Calculations on an orthorhombic Ag₂Mg(001) slab (Immm, no. 71) (8.8 Å thick film) with LDA yield a surface energy of 1.41 J/m².